Simulation summary

| compound | space group | case | method | remark | result | lab value |
|---|---|---|---|---|---|---|
| cubic CaLaAu$_2$ | Fm$\bar{3}$m, no. 225 | - | r2SCAN | - | average volume per atom 25.2 Å3/atom | - |
| tetragonal LaY$_6$In | P4/mmm, no. 123 | - | r2SCAN | - | plasma frequency 2.13 eV; square root of the mean-square Fermi velocity 2.86 ×10⁵ m/s; product of resistivity and mean free path 32.9 ×10⁻¹⁶ Ω m²; minimum unscreened plasma frequency 2.01 eV; largest intraband plasma frequency 2.18 eV; best-axis ρλ 31.1 ×10⁻¹⁶ Ω m² | - |
| trigonal BiCdF$_6$ | P$\bar{3}$1c, no. 163 | - | r2SCAN | - | average volume per atom 16.5 Å3/atom | - |
| Tl3BiSc2Te6 | C2/m | - | r2SCAN+rVV10 | - | nearest-neighbour Sc–Te distance 2.96 Å; nearest-neighbour Bi–Te distance 3.10 Å; nearest-neighbour Tl–Te distance 3.33 Å | - |
| Bi2FeTiO6 | C2/c | - | r2SCAN+U | - | largest sphere-integrated spin magnetic moment 3.45 μ_B | - |
| hexagonal LaNiSn | P$\bar{6}$2m, no. 189 | Mössbauer signal from 119Sn nuclei | r2SCAN | - | isomer shift (IS) at the Sn site relative to CaSnO$_3$ or SnO$_2$ 1.82 mm/s; Sn Mössbauer ΔE$_Q$ -0.75 mm/s; V$_{zz}$(Sn) 9.03 ×10²¹ V/m²; EFG asymmetry (Sn) 0.02 | - |
| tetragonal Fr$_2$PbI$_2$Cl$_2$ | I4/mmm, no. 139 | - | r2SCAN+rVV10 | - | energy above the convex hull 0.0 meV per atom; mass per unit volume 5.28 g cm⁻³; formation energy E$_f$ calculated with spin–orbit coupling (SOC) -1.607 eV/atom | - |
| orthorhombic Y$_3$Si | Pnma, no. 62 | - | r2SCAN | - | Fermi-level DOS projected onto Y 4d orbitals (per eV per Y atom) 0.45; Fermi-level DOS projected onto Si 3p orbitals (per eV per Si atom) 0.078 | - |
| orthorhombic Ti$_4$NbCo$_3$ | Pmmm, no. 47 | - | r2SCAN | - | DOS at the Fermi level 0.76 per eV per atom | - |
| monoclinic Sn$_5$TeSe$_4$ | C2/m, no. 12 | - | r2SCAN+rVV10 | - | computed band gap with SOC 0.15 eV | SnSe0.8Te0.2 (alloy, Pnma): optical gap 0.6 eV (298 K, Te content approximately 20%, near solubility limit) |
| orthorhombic YbAgGa$_2$ | Pnma, no. 62 | - | r2SCAN | metallic, and in good metals electrons carry most of the heat | B/G 1.74; P-wave velocity V$_P$ 3.83 km/s; shear wave velocity 2.19 km/s; average sound velocity 2.43 km/s; Debye temperature θ$_D$ 270 K; minimum phonon thermal conductivity 0.64 W/mK | - |
| tetragonal LiBaAgGeS$_4$ | I$\bar{4}$, no. 82 | - | r2SCAN | - | avg. Bader vol. (Li) 4.0 Å3; avg. Bader vol. (Ag) 22.7 Å3; avg. Bader vol. (Ba) 26.3 Å3; avg. Bader vol. (Ge) 12.4 Å3; avg. Bader vol. (S) 29.9 Å3 | - |